DFT results

* tetragonal yttrium thiophosphate (YPS4) (I-4): DFT-PBEsol bulk modulus 30 GPa